DFT results

Compound  Space group  Functional  Result
NbNi₆Zn₅  P2/m  r²SCAN  imaginary part of the dielectric constant due to interband transitions at 3 eV 15; imaginary part of the dielectric constant due to interband transitions at 5 eV 8.3
Ba2Zn5Ga3  P-4m2  r²SCAN  imaginary part of the dielectric constant due to interband transitions at 0.5 eV 85; imaginary part of the dielectric constant due to interband transitions at 0.75 eV 43; imaginary part of the dielectric constant due to interband transitions at 1 eV 28; imaginary part of the dielectric constant due to interband transitions at 1.25 eV 20; imaginary part of the dielectric constant due to interband transitions at 1.5 eV 21; imaginary part of the dielectric constant due to interband transitions at 2 eV 22
La₂Pt₂Ge  Immm  r²SCAN  imaginary part of the dielectric constant due to interband transitions at 0.5 eV 47; imaginary part of the dielectric constant due to interband transitions at 0.75 eV 35; imaginary part of the dielectric constant due to interband transitions at 1 eV 24; imaginary part of the dielectric constant due to interband transitions at 1.25 eV 26; imaginary part of the dielectric constant due to interband transitions at 1.5 eV 24; imaginary part of the dielectric constant due to interband transitions at 2 eV 21
AgIn₂S₄  Fd3̄m  r²SCAN  imaginary part of the dielectric constant due to interband transitions at 0.5 eV 15; imaginary part of the dielectric constant due to interband transitions at 0.75 eV 4.9; imaginary part of the dielectric constant due to interband transitions at 1 eV 3.7; imaginary part of the dielectric constant due to interband transitions at 1.25 eV 3.4; imaginary part of the dielectric constant due to interband transitions at 1.5 eV 0.82; imaginary part of the dielectric constant due to interband transitions at 2 eV 1.4
La₄Ni₃Zn  Pmm2  r²SCAN  imaginary part of the dielectric constant due to interband transitions at 0.5 eV 72; imaginary part of the dielectric constant due to interband transitions at 0.75 eV 51; imaginary part of the dielectric constant due to interband transitions at 1 eV 38; imaginary part of the dielectric constant due to interband transitions at 1.25 eV 29; imaginary part of the dielectric constant due to interband transitions at 1.5 eV 26; imaginary part of the dielectric constant due to interband transitions at 2 eV 20
Sr2Cu12Zn5  R-3m  r²SCAN  imaginary part of the dielectric constant due to interband transitions at 3 eV 6.8; imaginary part of the dielectric constant due to interband transitions at 5 eV 4.4
Sc₄MnPt₅  P4/mmm  r²SCAN  imaginary part of the dielectric constant due to interband transitions at 0.5 eV 62; imaginary part of the dielectric constant due to interband transitions at 0.75 eV 28; imaginary part of the dielectric constant due to interband transitions at 1 eV 15; imaginary part of the dielectric constant due to interband transitions at 1.25 eV 9.0; imaginary part of the dielectric constant due to interband transitions at 1.5 eV 8.5; imaginary part of the dielectric constant due to interband transitions at 2 eV 7.8
Sc₂Mo₄Al₃C₃  Cmcm  r²SCAN  imaginary part of the dielectric constant due to interband transitions at 0.5 eV 90; imaginary part of the dielectric constant due to interband transitions at 0.75 eV 54; imaginary part of the dielectric constant due to interband transitions at 1 eV 37; imaginary part of the dielectric constant due to interband transitions at 1.25 eV 31; imaginary part of the dielectric constant due to interband transitions at 1.5 eV 24; imaginary part of the dielectric constant due to interband transitions at 2 eV 19
V₅Sb  Cmmm  r²SCAN  imaginary part of the dielectric constant due to interband transitions at 0.5 eV 69; imaginary part of the dielectric constant due to interband transitions at 0.75 eV 55; imaginary part of the dielectric constant due to interband transitions at 1 eV 45; imaginary part of the dielectric constant due to interband transitions at 1.25 eV 36; imaginary part of the dielectric constant due to interband transitions at 1.5 eV 29; imaginary part of the dielectric constant due to interband transitions at 2 eV 21
YZrCu  Cmcm  r²SCAN  imaginary part of the dielectric constant due to interband transitions at 3 eV 9.9; imaginary part of the dielectric constant due to interband transitions at 5 eV 8.1
V₇Cr  I4/mmm  r²SCAN  imaginary part of the dielectric constant due to interband transitions at 3 eV 22; imaginary part of the dielectric constant due to interband transitions at 5 eV 7.8
BaAc2Mn2O7  I4/mmm  r2SCAN+U  imaginary part of the dielectric constant due to interband transitions at 0.5 eV 2.8; imaginary part of the dielectric constant due to interband transitions at 0.75 eV 4.1; imaginary part of the dielectric constant due to interband transitions at 1 eV 2.8; imaginary part of the dielectric constant due to interband transitions at 1.25 eV 4.9; imaginary part of the dielectric constant due to interband transitions at 1.5 eV 7.2; imaginary part of the dielectric constant due to interband transitions at 2 eV 1.7
Bi₂Ta₃S₆  P6₃/mcm  r²SCAN  imaginary part of the dielectric constant due to interband transitions at 3 eV 9.3; imaginary part of the dielectric constant due to interband transitions at 5 eV 7.6
Ba2Pd5Sb4  Fmmm  r2SCAN+rVV10  imaginary part of the dielectric constant due to interband transitions at 0.5 eV 41; imaginary part of the dielectric constant due to interband transitions at 0.75 eV 35; imaginary part of the dielectric constant due to interband transitions at 1 eV 34; imaginary part of the dielectric constant due to interband transitions at 1.25 eV 25; imaginary part of the dielectric constant due to interband transitions at 1.5 eV 16; imaginary part of the dielectric constant due to interband transitions at 2 eV 13
Sr₃NiIn₃Ge₂  P6̄2m  r²SCAN  imaginary part of the dielectric constant due to interband transitions at 3 eV 13; imaginary part of the dielectric constant due to interband transitions at 5 eV 4.9
ScCoIrAl  F4̄3m  r²SCAN  imaginary part of the dielectric constant due to interband transitions at 0.5 eV 44; imaginary part of the dielectric constant due to interband transitions at 0.75 eV 60; imaginary part of the dielectric constant due to interband transitions at 1 eV 53; imaginary part of the dielectric constant due to interband transitions at 1.25 eV 48; imaginary part of the dielectric constant due to interband transitions at 1.5 eV 32; imaginary part of the dielectric constant due to interband transitions at 2 eV 13
SrCu₂Au₁₀  Fmmm  r²SCAN  imaginary part of the dielectric constant due to interband transitions at 3 eV 8.3; imaginary part of the dielectric constant due to interband transitions at 5 eV 4.8
SrCuOSe  P6₃mc  r²SCAN  imaginary part of the dielectric constant due to interband transitions at 3 eV 0.94; imaginary part of the dielectric constant due to interband transitions at 5 eV 2.7
Hf₃MnIr₂  Cmmm  r²SCAN  imaginary part of the dielectric constant due to interband transitions at 3 eV 18; imaginary part of the dielectric constant due to interband transitions at 5 eV 12
Pd2Cu5Au5  C2/m  r²SCAN  imaginary part of the dielectric constant due to interband transitions at 3 eV 8.1; imaginary part of the dielectric constant due to interband transitions at 5 eV 4.6
Y6GaSe5  C2/m  r²SCAN  imaginary part of the dielectric constant due to interband transitions at 0.5 eV 20; imaginary part of the dielectric constant due to interband transitions at 0.75 eV 5.3; imaginary part of the dielectric constant due to interband transitions at 1 eV 3.3; imaginary part of the dielectric constant due to interband transitions at 1.25 eV 3.9; imaginary part of the dielectric constant due to interband transitions at 1.5 eV 7.6; imaginary part of the dielectric constant due to interband transitions at 2 eV 6.3
La2AlSi2  Pbam  r²SCAN  imaginary part of the dielectric constant due to interband transitions at 0.5 eV 44; imaginary part of the dielectric constant due to interband transitions at 0.75 eV 35; imaginary part of the dielectric constant due to interband transitions at 1 eV 28; imaginary part of the dielectric constant due to interband transitions at 1.25 eV 29; imaginary part of the dielectric constant due to interband transitions at 1.5 eV 27; imaginary part of the dielectric constant due to interband transitions at 2 eV 25
LaNiRh  Imma  r²SCAN  imaginary part of the dielectric constant due to interband transitions at 0.5 eV 43; imaginary part of the dielectric constant due to interband transitions at 0.75 eV 39; imaginary part of the dielectric constant due to interband transitions at 1 eV 41; imaginary part of the dielectric constant due to interband transitions at 1.25 eV 45; imaginary part of the dielectric constant due to interband transitions at 1.5 eV 37; imaginary part of the dielectric constant due to interband transitions at 2 eV 21
Ac₄Mg₃Cd  P4/mmm  r²SCAN  imaginary part of the dielectric constant due to interband transitions at 3 eV 9.7; imaginary part of the dielectric constant due to interband transitions at 5 eV 3.1